hexagonal Sc4InN3 (P63/mmc) by r2SCAN (remark: without scattering by electrons; metallic, and in good metals electrons carry most of the heat; the lattice part leaves out scattering by electrons, so may be too high) => phononic thermal conductivity κph parallel to the crystallographic a axis at 300 K from the BTE at the r2SCAN level 17.54 W m⁻¹ K⁻¹, lattice thermal cond. κ_latt ∥ b (T = 300 K, r2SCAN, Boltzmann eq.) 17.54 W m⁻¹ K⁻¹, lattice thermal conductivity along the c axis at 300 K (BTE, r2SCAN) 6.82 W m⁻¹ K⁻¹, average LTC at 300 K excluding isotope scattering, from r2SCAN Boltzmann transport calculations 14.00 W m⁻¹ K⁻¹, r2SCAN-BTE phonon thermal conductivity at 300 K, maximised over all directions 17.54 W m⁻¹ K⁻¹
orthorhombic germanium monotelluride (GeTe) (Pnma) by r2SCAN+D4 => phononic thermal conductivity κph parallel to the crystallographic a axis at 300 K from the BTE at the r2SCAN level 0.87 W m⁻¹ K⁻¹, lattice thermal cond. κ_latt ∥ b (T = 300 K, r2SCAN, Boltzmann eq.) 5.97 W m⁻¹ K⁻¹, lattice thermal conductivity along the c axis at 300 K (BTE, r2SCAN) 2.20 W m⁻¹ K⁻¹, fractional four-phonon contribution to the inverse lifetime of heat-carrying phonons at 300 K from Boltzmann transport theory at the r2SCAN level 19.9 %, r2SCAN BTE mean free path Λ50 at 50% thermal conductivity accumulation at 300 K 20.4 nm, average LTC at 300 K excluding isotope scattering, from r2SCAN Boltzmann transport calculations 3.14 W m⁻¹ K⁻¹; vs measured: GeTe (R3m): thermal conductivity = 3 W/(m K) (1e+21 carriers per cm³, 300 K, lattice part, pristine, p-type), thermal conductivity = 3 W/(m K) (300 K, lattice part)
rhombohedral strontium orthoborate (Sr3(BO3)2) (R-3c) by r2SCAN => phononic thermal conductivity κph parallel to the crystallographic a axis at 300 K from the BTE at the r2SCAN level 1.41 W m⁻¹ K⁻¹, lattice thermal cond. κ_latt ∥ b (T = 300 K, r2SCAN, Boltzmann eq.) 1.41 W m⁻¹ K⁻¹, lattice thermal conductivity along the c axis at 300 K (BTE, r2SCAN) 1.25 W m⁻¹ K⁻¹, r2SCAN BTE mean free path Λ50 at 50% thermal conductivity accumulation at 300 K 2.0 nm, average LTC at 300 K excluding isotope scattering, from r2SCAN Boltzmann transport calculations 1.46 W m⁻¹ K⁻¹, fractional four-phonon contribution to the inverse lifetime of heat-carrying phonons at 300 K from Boltzmann transport theory at the r2SCAN level 25.0 %
Ba4OF6 (P42/nmc) by r2SCAN => phononic thermal conductivity κph parallel to the crystallographic a axis at 300 K from the BTE at the r2SCAN level 4.31 W m⁻¹ K⁻¹, lattice thermal cond. κ_latt ∥ b (T = 300 K, r2SCAN, Boltzmann eq.) 4.31 W m⁻¹ K⁻¹, lattice thermal conductivity along the c axis at 300 K (BTE, r2SCAN) 3.71 W m⁻¹ K⁻¹, r2SCAN BTE mean free path Λ50 at 50% thermal conductivity accumulation at 300 K 53.7 nm, average LTC at 300 K excluding isotope scattering, from r2SCAN Boltzmann transport calculations 4.12 W m⁻¹ K⁻¹, fractional four-phonon contribution to the inverse lifetime of heat-carrying phonons at 300 K from Boltzmann transport theory at the r2SCAN level 5.9 %